Computed values

Task: estimate the r²SCAN+rVV10 result for Y$_6$CN$_2$(20$\bar{1}$) surface (#12).
Answer: workfunction 3.7 eV

Q: What does r2SCAN give for intermetallic MgPd$_2$(010) surface (#62)?
A: The workfunction is 4.2 eV.